Calculated properties

formula, case, theory, remark, result
ZB indium monoarsenide, "Ge(As), q = -1, without phonon-carrier scattering", HSE06 (partly with r2SCAN force constants) + T-matrix and Boltzmann transport, the same calculation in r2SCAN missed its lab check on dopants that give free carriers; the defect's scattering is probably a little low; the change in the bonds probably reaches beyond the atoms calculated, critical defect concentration for a 10% drop in κL at 300 K 1e+20 per cm³
rutile-structured TiO2 with 1 aluminum substituted for titanium and 1 interstitially incorporated hydrogen per 8 formula units, "minimum-energy arrangement among those tried, (001) film, biaxial in-plane strain = -2%, P1, ideal rutile coordinate system with a ≤ b, monodomain, strain clamped, T = 0 K", r2SCAN+rVV10 with PBEsol's Born charges and ε∞, this method missed its lab check; undoped rutile TiO2 comes out much too soft, orientationally averaged static dielectric constant 98.1; static dielectric constant εs normal to the film plane 105; static dielectric constant along a 84.1; b-axis static k value 105; c-axis static dielectric constant 105
amorphous SiO2 surface bearing 4.1 OH groups per nm², "reaction MoF6 → MoF5* + F* at a full inhibitor layer of trimethoxy(propyl)silane (bound by Si(nPr)(OMe)3 + H* → SiC5H13O2* + CH4O; 2.8 per nm²), 1.45 nm² supercell, gas pressure 10 Pa", transition-state theory on HSE06-D3(BJ)//r2SCAN+rVV10, "not checked against measurements; an inhibitor lifts off the surface, over an unknown barrier; an unconfirmed saddle; includes a rearrangement of the surface; one patch of a glass that a learned potential made; the product can fall back, so it assumes a further step that takes 1 s; the slab has a lower form; with estimated vibrations", "lg(r_net / s⁻¹) per site, competing pathways excluded, T = 250 °C -13.6; lg(r_net / s⁻¹) per site, competing pathways excluded, T = 400 °C -13.2; lg(r_net / s⁻¹) per site, competing pathways excluded, T = 550 °C -13.0"
gaseous tin tetrafluoride (SnF4), "Sn atom (bonded to 4 F), free gas-phase molecule", PBEsol ΔSCF on r2SCAN+rVV10 geometries, "its calibration, in a metal, may not carry over", tin 3d5/2 ionisation energy referred to the vacuum level and calibrated against one measured line 495.88 eV
alpha-gallium mononitride, "Li(Ga), net spin moment: 1 μB for charge -1, 0 μB for charge -2", HSE06 + one-dimensional multiphonon theory, "the carrier changes its orbital on the way; from an extrapolated curve; other routes probably dominate; such values missed their lab check badly, and real capture can be far faster", "direct multiphonon-emission cross section for valence-band hole capture at 300 K, q = -2 3e-17 cm²; direct multiphonon-emission cross section for valence-band hole capture at 150 K, q = -2 4e-17 cm²; direct multiphonon-emission cross section for valence-band hole capture at 450 K, q = -2 3.3e-17 cm²; hole capture coefficient Cp at 300 K by direct multiphonon capture, initial charge state -2 3.1e-10 cm³/s; Ea of the hole-capture cross-section σp(T) around 300 K (initial charge state q = -2) 0.00 eV"
dissociative ionization of gaseous Si(SH)3 by electron impact to give Si(SH)2 + SH⁺ + 2 e⁻, -, r2SCAN-D4//ωB97X-D3(BJ), not checked against measurements, "Eth (thermochemical, 0 K) 12.50 eV"
free-standing (110) film of 10 cation layers cut from zinc blende (F-43m) AlN, "hkl relative to a 4.4 Å × 4.4 Å × 4.4 Å cell, unpassivated", r2SCAN+rVV10, not checked against measurements; the k-mesh can miss a band edge, VBM depth below the mean vacuum level of the two faces 5.87 eV; electron affinity referenced to the mean vacuum level of the two surfaces 2.62 eV; calculated bandgap (counting any surface states) 3.2 eV
"amorphous mixed oxide of indium, gallium and zinc in the atomic proportions 10:1:1", "O atom (bonded to 3 In at 2.08 to 2.16 Å), defect-free, melt-quenched sample 2", r2SCAN with semicore states, such values missed their lab check; a learned potential made the glass, ¹⁷O quadrupolar coupling constant C_Q 5.14 MHz